We ran HSE06 on BaCu₄As₂ (R-3m) and found that its calculated VBM–CBM gap is 0.00 eV.